ZrPtSb [Pnma]
functional: DFT-PBEsol
density: 11.63 g/cm³
mean distance to the nearest neighbour: 2.739 Å
lattice constant a: 6.753 Å
lattice constant b: 4.298 Å
lattice constant c: 8.029 Å
mean distance from the Pt site to its 4 nearest neighbours: 2.639 Å

CsMnOSe [P4/nmm]
functional: DFT (r2SCAN)
remark: not the ground state
density: 4.595 g/cm³
mean distance to the nearest neighbour: 2.511 Å
lattice constant a: 4.416 Å
lattice constant c: 10.48 Å
mean distance from the Cs site to its 8 nearest neighbours: 3.228 Å

BaIn2 [P6/mmm]
functional: DFT-PBEsol
density: 6.315 g/cm³
mean distance to the nearest neighbour: 3.180 Å
lattice constant a: 5.110 Å
mean distance from the In site to its 3 nearest neighbours: 2.950 Å

Zr3Si2GeN8 [Cm], P = 10 GPa
functional: hybrid DFT (HSE06)
density: 5.831 g/cm³
mean distance to the nearest neighbour: 1.857 Å
mean distance from the Zr site to its first shell of neighbours: 2.166 Å